Computed values

HSE06 gives Re2GaC (R3m, no. 160) a near-Fermi-level density of states (DOS, window half-width ≈ 0.2 eV) of 0.606 states/eV per atom and a mean Fermi speed of 4.104 10⁵ m/s. r²SCAN+rVV10 predicts that GaAl3N3Sb (P3m1) has a near-Fermi-level density of states (DOS, window half-width ≈ 0.2 eV) of 0.126 states/eV per atom. optB88-vdW predicts that ordered Ge0.5Si0.5 (Iba2, no. 45) has a near-Fermi-level density of states (DOS, window half-width ≈ 0.2 eV) of 0.131 states/eV per atom. PBEsol gives RhNi2Ag3 (P4/mmm, no. 123) a near-Fermi-level density of states (DOS, window half-width ≈ 0.2 eV) of 1.375 states/eV per atom, a spin polarisation near the Fermi level of -54.00 %, an isotropic shear modulus μ (Hill approximation) of 57.05 GPa, a Hill Young's modulus EH of 153.8 GPa, an elastic constant C11 of 264.9 GPa and an elastic constant C12 of 109.5 GPa.